Calculated properties

## Fe7Te2I10 (C2/m)
r²SCAN+U+rVV10 results
volume per atom: 34.6 Å³/atom

## MnCsTe<sub>2</sub> (I-4m2)
r2SCAN results
volume per atom: 38.0 Å³/atom

## Cr<sub>5</sub>B<sub>4</sub> (P6/mmm)
r2SCAN results
volume per atom: 8.7 Å³/atom

## MnRhCuAl2 (I4mm)
r2SCAN results
volume per atom: 13.4 Å³/atom

## CaFeIn (Imma)
r2SCAN results
volume per atom: 23.2 Å³/atom

## Mo<sub>2</sub>Ba<sub>3</sub>As<sub>4</sub> (C2/m)
r2SCAN results
volume per atom: 29.4 Å³/atom

## Mg(CF4)3(PF6)2 (P1)
r²SCAN+rVV10 results
volume per atom: 13.3 Å³/atom

## SnHgPd (F-43m)
r2SCAN results
volume per atom: 22.2 Å³/atom

## Sn<sub>2</sub>HgFe (P-3m1)
r2SCAN results
volume per atom: 22.8 Å³/atom

## PdNiBa<sub>2</sub>O<sub>5</sub> (P1)
r²SCAN+U results
volume per atom: 16.0 Å³/atom

## Bi<sub>3</sub>Sb<sub>5</sub>Te<sub>3</sub>Se<sub>9</sub> (P2<sub>1</sub>/m)
r²SCAN+rVV10 results
volume per atom: 30.1 Å³/atom

## MgCoC (P3m1)
r2SCAN results
volume per atom: 13.8 Å³/atom

## Rh<sub>7</sub>Mn<sub>9</sub>Li<sub>6</sub>O<sub>32</sub> (R-3m)
r²SCAN+U results
volume per atom: 10.6 Å³/atom

## NiPd3Au6 (C2/m)
r2SCAN results
volume per atom: 16.1 Å³/atom

## Cu<sub>11</sub>O<sub>16</sub>As<sub>2</sub> (P-1)
r2SCAN results
volume per atom: 10.8 Å³/atom

## Ba3SrMg2Ir2O12 (Pn-3m)
r2SCAN results
volume per atom: 12.9 Å³/atom